Simulation summary

the gas-phase reaction Si(nPr)4 → Si(nPr)3 + nPr by a collision-limit estimate on CCSD(T)//PBE0-D3(BJ) (remark: not checked against measurements) → upper-bound log10 k(p→∞) at 200 °C, with k in s⁻¹ -19.7, upper-bound log10 k(p→∞) at 300 °C, with k in s⁻¹ -12.6, upper-bound log10 k(p→∞) at 400 °C, with k in s⁻¹ -7.5
amorphous WO3 with an OH density of 4.1 nm⁻², as a model of native W oxide, reaction [C4H9O3P]H* + MoCl5 → [C4H9O3P]MoCl4* + HCl at a full inhibitor layer of butylphosphonic acid (bound by BuPO3H2 + OH* → PC4H10O3* + H2O; 1.4 per nm²), in-plane cell area 1.46 nm², pressure of the gas 10 Pa by transition-state theory on r²SCAN+rVV10 (remark: not checked against measurements; a chelated product may be lower; no saddle was found; one patch of a glass that a learned potential made; the products lie above the transition state; with estimated vibrations) → log10 of the net rate per site in s⁻¹ at 250 °C, for this reaction in the absence of competing ones -1.4, log10 of the net rate per site in s⁻¹ at 400 °C, for this reaction in the absence of competing ones -0.6, log10 of the net rate per site in s⁻¹ at 550 °C, for this reaction in the absence of competing ones -0.1
amorphous InGaZnO4 of low density (5.24 g/cm³), O atom (bonded to 2 Ga and 1 Zn; 2.81 Å from the defect) at an O vacancy holding one H (charge -1; as H on metal; the missing O was bonded to 2 In and 1 Zn; nearest metals In at 1.6 Å, In at 1.8 Å, Zn at 2.2 Å, Zn at 2.6 Å and In at 3.4 Å) by r2SCAN (remark: not checked against measurements; a learned potential made the glass; metals trap two of the electrons, and in HSE06 such forms are almost never as stable as charge +1; without the cell's charged background, about 0.2 eV higher per unit of positive charge; with the core hole its sign may differ) → initial-state O 1s binding energy relative to the average for oxygen in the defect-free film -0.49 eV, initial-state ΔBE(O 1s) vs. the same atom without the defect -0.22 eV
the reaction W(CH3)* → W* + CH3* on W(110) by optB88-vdW//rev-vdW-DF2 (remark: the same calculation in rev-vdW-DF2 missed its lab check) → activation energy from the adsorbed reactant 0.35 eV
amorphous In-Ga mixed oxide with a molar In-to-Ga ratio of 2:1, O atom (bonded to 2 In and 1 Ga at 1.85 to 2.25 Å), quenched structure 2, no defects by HSE06 on r²SCAN geometries (remark: such values missed their lab check; a learned potential made the glass) → C_Q(¹⁷O) -2.46 MHz
a Si dangling bond (backed by two N and one O) near the interface of Si2N2O on Si(001), 3.5 Å into the amorphous Si2N2O from interface 1, total charge 0, reaction: Si• + HCl → Si-Cl + H by HSE06 + transition-state theory with a kT/h prefactor (remark: one path at one site in one model; an end point may not be fully relaxed; more than one step, with one saddle converged; the products have a lower arrangement; not checked against measurements) → log10 k_r (s⁻¹, ZPE-corrected, T = 125 °C) 11.0, log10 k_r (s⁻¹, ZPE-corrected, T = 400 °C) 12.0
hydroxylated hexagonal La2O3(0001) surface at a coverage of 10.0 OH nm⁻², surface O atom (bonded to H and 3 La; 0.2 Å below the adsorbate-free surface's top heavy atom) beside the adsorbed product of the step O-H* + MoO2Cl2 → O-MoO2Cl* + HCl, at a coverage of 0.83/nm² by r²SCAN on r²SCAN+rVV10 geometries (remark: one of several forms of this termination; the surface is metastable, as it has a lower form; the product may have lower forms; a little less sure, as it converged slowly) → atoms-in-molecules (AIM) charge on O with the core vacancy present and its charge counted -0.86 e
reaction dmpd* → CH3C(CH2)CHC(CH2)CH2* + H* on Ru(10-15), dmpd: 2,4-dimethylpentadienyl by harmonic transition-state theory on r²SCAN+rVV10//rev-vdW-DF2 (remark: the same calculation in rev-vdW-DF2 missed its lab check on barriers) → log10(k_1/s⁻¹), forward step, T = 200 °C 5.9, log10(k_1/s⁻¹), forward step, T = 300 °C 7.1, log10(k_1/s⁻¹), forward step, T = 400 °C 8.0, 300 °C reverse rate constant per site at unit coverages, log10(k/s⁻¹) 4.3
diamond cubic Si (space group Fd-3m), interstitial H, in the lowest form on its migration path by PBEsol (remark: the same calculation in r2SCAN missed its lab check) → lowest principal value of the force dipole tensor at defect charge q = +1, Fermi level at the top of the valence band (positive when it dilates the crystal) 4.2 eV, middle principal elastic dipole moment at charge +1, Fermi level at VBM (sign convention: positive expands the crystal) 4.2 eV, largest principal value of the elastic dipole tensor in charge state +1 with the Fermi level at the VBM (positive for lattice expansion) 8.4 eV
InGaZnO4 (R3m) with Zr on 25% of the In sites (3.1×10²¹ cm⁻³), crystal with Ga and Zn in separate layers, periodic array of neutral dopants, at the undoped r2SCAN lattice, no spin-orbit coupling by HSE06 on r²SCAN geometries (remark: not checked against measurements) → Fermi energy measured from the bottom of the conduction band in the dopant-free host with as many added electrons and a uniform neutralizing background 2.116 eV
breaking of the Si–O bond in the SiO2 model compound Si(OH)2F-OSi(OH)3 by HF combined with H3PO4 under aqueous conditions, 3 additional explicit water molecules, 1 M preassociated etchant, associative pathway by PBE0-D3(BJ)/SMD//B3LYP-D4 (remark: this method missed its lab check; the change with temperature is unreliable) → common logarithm of the transition-state theory (TST) rate per bond per second with 1 molar pre-associated etchant at 80 °C 4.8, common logarithm of the transition-state theory (TST) rate per bond per second with 1 molar pre-associated etchant at 160 °C 3.9
amorphous In2O3 (a-In2O3), O vacancy (charge +1; the missing O was bonded to 4 In; nearest metals In at 1.9 Å, In at 2.2 Å, In at 2.3 Å, In at 2.6 Å and In at 3.6 Å) by HSE06 (remark: not checked against measurements; a learned potential made the glass; it may ionize in a larger cell) → energy with respect to the mean of the two adjacent charge states (positive means this state is never stable) 0.91 eV
C5H5 adsorbed on the Co/Si-terminated CoSi2(110) surface, supercell area of 1.21 nm² by rev-vdW-DF2 (remark: not checked against measurements) → average formation energy per adsorbate with respect to CH4 and H2 gases, 0.8 adsorbates/nm² 4.89 eV, average formation energy per adsorbate with respect to CH4 and H2 gases, 1.6 adsorbates/nm² 5.03 eV, average formation energy per adsorbate with respect to CH4 and H2 gases, 2.5 adsorbates/nm² 5.05 eV, average formation energy per adsorbate with respect to CH4 and H2 gases, 3.3 adsorbates/nm² 5.23 eV, average formation energy per adsorbate with respect to CH4 and H2 gases, 4.1 adsorbates/nm² 5.64 eV
gaseous Ir(SiH3)(CO)4, name: tetracarbonyl(silyl)iridium by binary-encounter-Bethe (BEB) theory on Hartree-Fock orbitals with an ωB97M-V threshold (remark: not checked against measurements; Hartree-Fock's electronic state may differ from DFT's) → total electron impact ionisation cross-section at 10 eV 0.254 Å², total electron impact ionisation cross-section at 12 eV 0.899 Å², total electron impact ionisation cross-section at 15 eV 2.47 Å², total electron impact ionisation cross-section at 20 eV 5.46 Å², total electron impact ionisation cross-section at 30 eV 11.5 Å², total electron impact ionisation cross-section at 50 eV 17.1 Å²
amorphous SiO2, reaction Si-O + HBr → Si-Br + H-O of one molecule with one Si-O bond, at one 1.63 Å bond picked for a low transition state, with the attacked Si bonded to 4 O, and the leaving O to 2 Si at an angle of 122° to the bond, at the transition state by r²SCAN+rVV10 (remark: a learned potential made the glass) → q_Bader(attacked Si) 3.10 e, Bader charge on the leaving O atom -1.46 e, q_Bader(Br of the molecule) -0.66 e, Bader charge on the transferred H atom 0.66 e
gas-phase reaction BiBr3 → BiBr2 + Br by PBE0-D3(BJ) → initial-state Bi-Br bond length for the ligand that is lost 2.577 Å, cumulative Wiberg-Mayer bond order of the leaving ligand to the remaining fragment 0.90, relaxed bond force constant k_relaxed for the bond that dissociates 168 N/m, Q_Bader(L), L = leaving ligand, reactant geometry -0.45 e, vertical electronic dissociation energy (unrelaxed fragments) 283 kJ mol⁻¹
BN (space group F-43m), interstitial Ru by DD-RSH-CAM (remark: a lower state may be missing; less sure for a partly filled d or f shell; a charge may not be stable; this method missed its lab check) → (+2/+1) charge transition level above the VBM 4.15 eV, (+2/+1) charge transition level below the CBM 2.39 eV
ordered Hf0.5Zr0.5O2 (space group Pc, no. 7), hydrogen–yttrium complex (H_{i}–Y_{Zr}), polar orthorhombic phase, Hf and Zr in alternate (001) planes, charge 0, atom: O with 1 Hf at 2.06 Å, 1 Zr at 2.08 Å and 1 Y at 2.15 Å, 2.1 Å from the defect by HSE06 ΔSCF on r²SCAN geometries (remark: such values missed their lab check) → ΔE_B(O 1s) relative to the same site in the perfect lattice -0.31 eV, ΔE_B(O 1s) relative to the perfect-crystal O site average -0.54 eV
PtLu (space group Pnma, no. 62), r2SCAN-relaxed structure, b < c < a by HSE06 → ballistic conductance per unit area across the (111) plane 0.510 ×10¹⁵ S/m²
beta-Si3N4 (space group P63/m), Al on Si's site next to C on Si's site, charge 0, spin 1/2, about C1 symmetry by r²SCAN on HSE06 geometries → net unpaired spin on all aluminum atoms combined 0.00 electrons, net unpaired spin on all carbon atoms combined 0.00 electrons, net unpaired spin on all nitrogen atoms combined 0.99 electrons, net unpaired spin on all silicon atoms combined 0.01 electrons
bare AlN(10-10), etch step CHF3(g) → CF2 (near the surface, with no covalent bond to it) + F (on 1 Al) + H (on 1 N) (CHF3 breaking its C-F bond), 0.93 nm² cell by r²SCAN+rVV10 → ΔZPE‡ (relative to the adsorbed state) -0.16 eV, ΔZPE (separated reactants → TS) -0.14 eV, ZPE correction to the reactant adsorption energy 0.02 eV, ZPE(product) − ZPE(separated reactants) -0.08 eV
free-standing HfO2 slab (parent phase: monoclinic P21/c, orientation: (001), cation layers: 6), 2×1 cell, bare, doped with 1 Ti for Hf per 53 Å² cell, dopants in the outermost cation layer by r²SCAN on r²SCAN+rVV10 geometries (remark: the same calculation in r2SCAN+rVV10 missed its lab check) → dopant segregation energy from the center of the film (negative when segregation is favored) -0.571 eV per Ti
TS of the oxidative addition IrCl(CO)2(g) + HCl(g) → IrHCl2(CO)2(g), singlet-state reaction by ωB97X-D3(BJ) → r_Cl–H (breaking bond) 1.53 Å, breaking-bond Cl-H MBO 0.52, distance between the Ir and Cl atoms of the bond being made 2.40 Å, forming-bond Ir-Cl Mayer BO 0.56, distance between the Ir and H atoms of the bond being made 1.72 Å, forming-bond Ir-H Mayer BO 0.48
Ga-doped wurtzite Al0.75Sc0.25N with Ga on 16.7% of cation sites, (0001) thin film, in-plane biaxial strain -1%, one Al28Sc12Ga8N48 quasirandom supercell, homogeneous ferroelectric switching along the path through the planar h-BN-like configuration by r²SCAN+rVV10 (remark: this method missed its lab check; real films switch at far lower fields) → intrinsic coercive field from max. dE/dP along the path, forward switching 32.8 MV/cm, ideal coercive field from the steepest point of the switching energy profile, backward 32.6 MV/cm